formula & symmetry & case & method & result \\
\hline
ilmenite-type ZnSnO3 & R-3 & As substituting for Zn, 1 in 8 & r2SCAN meta-GGA & a 5.332 angstrom; length of lattice vector c 14.32 angstrom; average distance from the impurity site to the 6 nearest atoms 2.229 angstrom; relative change in mean atomic volume 3.145 % \\
rhombohedral ordered Cd$_{0.8}$Zn$_{0.2}$Se$_{0.4}$Te$_{0.6}$ & R3m, No. 160 & - & r2SCAN meta-GGA & a 4.453 angstrom; length of lattice vector c 54.66 angstrom; ρ 5.602 g/cm³; average nearest-neighbor distance 2.668 angstrom; closest atom–atom distance 2.452 angstrom \\
rhombohedral BaMoF$_6$ & R$\bar{3}$, No. 148 & vanadium substitutional on Mo, 1 in 4 & r2SCAN meta-GGA & a 6.343 angstrom; length of lattice vector c 15.39 angstrom; average distance from the impurity site to the 6 nearest atoms 1.851 angstrom; relative change in mean atomic volume -4.945 % \\
tetragonal Hf$_2$MnPd$_9$ & P4/mmm, No. 123 & Sc$_\text{Hf}$ defect, 1 in 4 & r2SCAN meta-GGA & a 3.963 angstrom; length of lattice vector c 11.83 angstrom; average distance from the impurity site to the 12 nearest atoms 2.808 angstrom; relative change in mean atomic volume -0.135 % \\
rhombohedral Zn$_3$Al$_2$O$_6$ & R3m, No. 160 & - & r2SCAN meta-GGA & a 3.100 angstrom; length of lattice vector c 41.40 angstrom \\
rhombohedral Sr$_2$Rh$_3$Sn & R$\bar{3}$m, No. 166 & - & r2SCAN meta-GGA & a 5.796 angstrom; length of lattice vector c 12.73 angstrom \\
tetragonal ZrAl$_2$Si & I4/mmm, No. 139 & Cd$_\text{Al}$ defect, 1 in 18 & r2SCAN meta-GGA & a 3.847 angstrom; length of lattice vector c 9.080 angstrom; average distance from the impurity site to the 12 nearest atoms 2.924 angstrom; relative change in mean atomic volume 1.004 % \\
rhombohedral Li$_2$NiO$_6$I & R3, No. 146 & - & r2SCAN meta-GGA & a 4.998 angstrom; length of lattice vector c 13.14 angstrom \\